Simulation summary

r²SCAN gives NbWCo10 in P312 (at 1.5 GPa) a DOS near E_F (about ±0.4 eV) of 1.009 states/eV per atom, a spin polarization near E_F of -56.82 % and a largest atomic spin magnetic moment of 1.627 μB.

r2SCAN+D3(BJ) predicts that Sn₅SSe₅Te₄ in #156 ((0001) in-plane biaxial strain of -2%) has a DOS near E_F (about ±0.4 eV) of 0.262 states/eV per atom, an elastic strain energy of 7.626 meV/atom and an average of the two in-plane principal stresses (tension taken as positive) of -2.224 GPa.

HSEsol gives Zr₂Nb₂Cr₆CoNi in #10 a DOS near E_F (about ±0.4 eV) of 0.782 states/eV per atom.

LDA gives copper zinc tin sulphide in #40 a DOS near E_F (about ±0.4 eV) of 0.297 states/eV per atom.